Simulation summary

Q: What does HSE06 give for the hydrogen-decorated oxygen vacancy close to the a-Al2O3/bixbyite-In2O3(001) interface (site in bixbyite In2O3, depth 0.0 Å, origin at interface 1) (remark: one site in one model; the passivant doesn't stay bonded at the defect; a nearby site is lower; a lower state of another sort isn't counted; this method missed its lab check)?
A: The transition level above valence band of bixbyite In2O3 (+3/+1) is 2.00 eV.